DFT results

Within PBEsol on HSE06 geometries, a Pt_Si center in alpha-quartz SiO2 (charge 0, spin 1, about C2 symmetry, nucleus: Si with 4 O at 1.60 to 1.62 Å, 3.3 Å from the atom with the most spin, mean of 2 alike) (remark: the isotropic part lacks core polarization) is found to have a ²⁹Si isotropic hyperfine coupling constant of 2.98 MHz and a ²⁹Si dipolar hyperfine coupling T (A∥ = a_iso + 2T) of -0.45 MHz.
An As_i center in zinc blende GaAs (in the q = -1 charge state) was studied in r2SCAN, where its ⟨q_Bader⟩ over 2 As atoms at 1.2 Å from the defect centre equals -0.49 e, its ⟨q_Bader⟩ over 2 Ga atoms at 2.5 Å from the defect centre equals 0.67 e, its ⟨q_Bader⟩ over 2 Ga atoms at 2.9 Å from the defect centre equals 0.62 e, its ⟨q_Bader⟩ over 2 As atoms at 3.7 Å from the defect centre equals -0.61 e, its ⟨q_Bader⟩ over 2 As atoms at 4.0 Å from the defect centre equals -0.65 e and its ⟨q_Bader⟩ over 2 As atoms at 4.2 Å from the defect centre equals -0.65 e.
Within RPBE on rescaled r2SCAN geometries, a free-standing (100) nanofilm (thickness 0.43 nm) of AlMo3 (space group Pm-3n, No. 223) (3-layer slab, Al/Mo-terminated on both sides) (remark: functionals differ widely on its moments) is found to have an electronic density of states at the Fermi energy, N(EF) of 1.30 states/(eV atom).
The etch step (*Ge)2(*GeH)GeF + HF(g) + NH3(g) → (*Ge)2GeF2 + *GeH2 + NH3(g) (HF breaking the Ge-Ge dimer bond, with NH3 as the proton's relay) on Ge(100)-(2×1):H with one H per dimer atom (computational cell spanning 1.28 nm² in the surface plane) was studied in r2SCAN+rVV10 (remark: this method missed its lab check on barriers), where its Ea (from the adsorbed state) equals 0.71 eV, its relative TS energy (separated reactants = 0) equals -0.42 eV, its Ea,rev (from adsorbed products) equals 0.53 eV and its effective activation energy Ea,eff (largest rise from any state to any subsequent state, desorption included) equals 0.71 eV.
substitutional Br at a top-layer Al site of the Al/Rh-terminated RhAl(110) surface (relaxed Br position: off-site) was studied in r2SCAN+rVV10 on rescaled rev-vdW-DF2 geometries (remark: the same calculation in rev-vdW-DF2 missed its lab check on pure metals), where its substitution energy ΔE_sub (Br source: HBr gas minus 0.5 H2, Al sink: solid Al) equals 1.07 eV and its E_seg (vs. equivalent site 4.3 Å deep, negative when this site is preferred) equals -5.68 eV.
Within r2SCAN+rVV10, wurtzite AlN with Sc on 4.17% of the cation sites (stress-free, one quasi-random Al46Sc2N48 cell, uniform polarization reversal through the layered hexagonal structure) is found to have a Ps = ΔP/2 along the c axis of 132.4 μC/cm², a mean anion–cation relative displacement of 1.170 Å and an effective anion charge averaged over the switching path of -2.97 e.
Within HSE06-D3(BJ)//r2SCAN+rVV10, the reaction N-[C4H8O]* + Mo(NtBu)2(NMe2)2 → N-Mo(NtBu)2(NMe2)* + [C4H8O]NMe2* (Mo(NtBu)2(NMe2)2 = bis(tert-butylimido)bis(dimethylamido)molybdenum) at a full inhibitor layer of butanal (bound by butanal → C4H8O*; 0.9 per nm²) on amorphous Si3N4 film surface with NH2 and NH site densities of 4.3 and 4.3 nm⁻², respectively (cell footprint 1.16 nm²) (remark: not checked against measurements; from a constrained structure, not a true saddle; its edge-sharing tetrahedra may be unusually reactive; one patch of a glass that a learned potential made; the slab has a lower form) is found to have an ETS − E(separated reactants) of 4.27 eV.
Within rev-vdW-DF2, Cr(CO)6 adsorbed on TiN(111), with a full layer of NH in the places of the next N (coverage 1.08 per nm², intact) (remark: not checked against measurements; an idealized termination) is found to have an electronic adsorption energy ΔE_ads, exothermic negative of -0.33 eV.
A Zn atom (bonded to 4 O; 3.70 Å from the defect) at an O vacancy holding one H (charge -1; as H on metal; the missing O was bonded to 1 Ga and 2 Zn; nearest metals Zn at 1.6 Å, Ga at 1.7 Å, Zn at 2.1 Å, Zn at 2.8 Å and Zn at 3.7 Å) in low-density a-InGaZnO4 model with ρ = 5.24 g·cm⁻³ was studied in r2SCAN (remark: such values missed their lab check; a learned potential made the glass; it may ionize in a larger cell; metals trap two of the electrons, and in HSE06 such forms are almost never as stable as charge +1), where its QCC C_Q for Zn-67 equals 24.3 MHz and its ηQ equals 0.44.
A surface O atom (bonded to 2 Ru, and to Ti of the adsorbate; 0.5 Å above the adsorbate-free surface's top heavy atom) beside intact adsorbed TiI4 on Ru(0001) with a quarter monolayer of atomic oxygen adsorbed at hcp hollows in a (2×2) arrangement (0.99 nm⁻² coverage) was studied in RPBE ΔSCF on r2SCAN+rVV10 geometries (remark: its lab check passed, but had no case like this; partly dissociated, with a bond stretched by over 18%; at best metastable, as a reacted form is lower; a bond of the surface opens), where its O 1s XPS peak position on a Fermi-referenced binding-energy scale calibrated with one measured line equals 530.15 eV.
Within r2SCAN ΔSCF on HSE06 geometries, an O atom (bonded to 4 Hf at 2.15 to 2.35 Å; 5.6 Å into the amorphous HfO2 from the interface) in a stack of HfO2/GaAs(001) stack (Ga-terminated substrate) (remark: atoms' shifts narrowly missed their lab check; one small model of the interface) is found to have an O 1s chemical shift from the average binding energy in the bulk-like region of the amorphous HfO2 of 0.02 eV.
gaseous In(OMe)3 (name: trimethoxoindium) was studied in binary-encounter-Bethe (BEB) theory on Hartree-Fock orbitals with an ωB97M-V threshold (remark: not checked against measurements), where its total electron impact ionisation cross-section at 10 eV equals 0.0205 Å², its total electron impact ionisation cross-section at 12 eV equals 0.791 Å², its total electron impact ionisation cross-section at 15 eV equals 2.24 Å², its total electron impact ionisation cross-section at 20 eV equals 5.42 Å², its total electron impact ionisation cross-section at 30 eV equals 10.6 Å² and its total electron impact ionisation cross-section at 50 eV equals 15.6 Å².